Computed values

Task: estimate the rev-vdW-DF2 result for Hf(cyclo[CCHCHCHCH])Cp adsorbed on Si-terminated HfSi(210) (axes b < c < a).
Answer: r_max(C–C), adsorbate-internal bonds 1.47 Å

Q: What does rev-vdW-DF2 give for Si(CH3)(OC(CH3)(CHC(CH3)(O)))* on Pt(111)?
A: The r_max(C–C), adsorbate-internal bonds is 1.53 Å.